trigonal TiPtS4 [No. 156] by PBE+D3(BJ) (remark: doubtful) => Hill shear modulus 26.85 GPa, aggregate Young's modulus Y (VRH) 66.89 GPa, C11 152.9 GPa, C12 44.25 GPa, C13 16.67 GPa, C33 36.12 GPa